Simulation summary

## MgGa2Te3Se (space group P1)
r²SCAN+rVV10 shifted to the HSE06 gap results
computed absorption threshold measured from the band-gap energy: 0.12 eV
energy at which direct absorption first reaches 10 per micrometre: 2.80 eV
direct-transition absorption coefficient α(589 nm): 0.00 per μm
ideal solar conversion efficiency of a 0.5 micron thick PV cell without phonon-assisted absorption: 12.2 %

## Ca2MnB2O6 (space group C2/m, no. 12)
r²SCAN+U results
C44: 5.8 GPa
C55: 61.2 GPa
C66: 47.7 GPa
C15: 20.4 GPa
C25: -4.5 GPa
C35: 2.0 GPa

## GaPd4La2Si3 (space group P-4m2, no. 115)
r²SCAN results
mean La Bader volume: 20.9 Å3
mean Pd Bader volume: 20.4 Å3
mean Ga Bader volume: 15.0 Å3
mean Si Bader volume: 16.0 Å3

## AlFeMn (space group I4mm, no. 107)
r²SCAN results
magnetisation μ0M: 1.69 T
Fermi-level spin polarization: -67 %